| crystal | system | method | length of the newly formed Sn–N bond in the product [Å] | length of the newly formed H–O bond in the product [Å] |
|---|---|---|---|---|
| (101) surface of α-cristobalite SiO2 with 4.9 Q³ silanols per nm² | reaction O-SnMe(NMe2)2* + NH3 → O-SnMe(NH2)(NMe2)* + HNMe2 (co-reactant's ligand exchange; following O-H* + SnMe(NMe2)3 → O-SnMe(NMe2)2* + HNMe2; the grafted Sn is bonded to one O of the surface), 1.63 nm² cell | r²SCAN+rVV10 | 2.04 | 0.99 |